| Crystal | Symmetry | System | Functional | Remark | Highest phonon wavenumber at q = 0 (without LO–TO splitting) [cm^-1] |
|---|---|---|---|---|---|
| Sr4Ni3As | Pmm2 | - | MACE-MPA-0 (machine-learned potential) | without LO-TO splitting | 209 |
| ScHfNi4Si2 | Amm2 | - | SevenNet-0 (machine-learned potential) | without LO-TO splitting | 364 |
| Sr3NiSb2O9 | P-3m1 | - | PET-OMat-S (machine-learned potential) | without LO-TO splitting | 764 |
| PbCd2SSe2 | Imm2 | - | PET-OMat-S (machine-learned potential) | without LO-TO splitting | 225 |
| TaNbPt | Fmmm | - | PBEsol | without LO-TO splitting | 275 |
| ScRuZn5 | P4/mmm | - | PET-OMat-S (machine-learned potential) | without LO-TO splitting | 247 |
| Mn7In2O6 | C2/m | - | PET-OMat-S (machine-learned potential) | without LO-TO splitting | 576 |
| ordered Ge0.6Sn0.4Se0.4Te0.6 | C2/m | - | PET-OMat-S (machine-learned potential) | without LO-TO splitting | 139 |
| Ga4BPAs4 | Imm2 | - | PET-MAD-S 1.6 (machine-learned potential) | without LO-TO splitting | 597 |
| Sr3Zn6Al3PbGe2 | Fmm2 | - | PET-OMat-S (machine-learned potential) | without LO-TO splitting | 298 |
| C50H60N4S2 | P-1 | at 4 GPa | r2SCAN+D3(BJ) | without LO-TO splitting | 3245 |
| Zr2FeIr | P4/mmm | - | MACE-MPA-0 (machine-learned potential) | without LO-TO splitting | 190 |
| AgCu7 | Fm-3m | - | PBEsol | without LO-TO splitting | 269 |
| C2H4Sb4 | Cc | at 1.5 GPa | PET-MAD-S 1.6+D3(BJ) (machine-learned potential) | without LO-TO splitting | 3043 |
| NbV4Rh5 | P4/mmm | - | MACE-MPA-0 (machine-learned potential) | without LO-TO splitting | 253 |
| TiNbGaC | P-6m2 | - | PBEsol | without LO-TO splitting | 659 |
| ScSiO | R-3m | - | HSE06 | without LO-TO splitting | 501 |
| Sr2CdAg4Ga3 | P-4m2 | - | PET-OMAD-S (machine-learned potential) | without LO-TO splitting | 188 |
| TaMn3Pd12 | P4/mmm | - | SevenNet-0 (machine-learned potential) | without LO-TO splitting | 171 |
| Ca5TaSb3O15 | P3m1 | - | MACE-MPA-0 (machine-learned potential) | without LO-TO splitting | 833 |
| RuGeO4 | Cmmm | - | BEEF-vdW | without LO-TO splitting | 739 |
| IrCu4Al5 | P4/mmm | - | HSE06 | without LO-TO splitting | 391 |
| CaTeO4 | I4_1/a | - | PBEsol | without LO-TO splitting | 752 |
| AuPd2AgSn2 | P3m1 | - | PBEsol | without LO-TO splitting | 160 |